DFT results

Crystal, Case, Method, Remark, "Energy of solution of Lu from cubic bixbyite Lu2O3, releasing monoclinic HfO2 [eV per Lu]", Doping-induced change in the vacuum-level step (face with the higher undoped vacuum level minus face with the lower) [eV]
a free-standing (001) film of 6 cation layers cut from monoclinic (P21/c) Hf0.5Zr0.5O2, "Hf and Zr in alternate planes, 2×1 cell, bare, doped with 2 Lu for Hf and 1 O vacancy per 53 Å² cell, dopants in the outermost cation layer at the face with the lower vacuum level before doping", r2SCAN+rVV10, not checked against measurements, -0.040, 0.40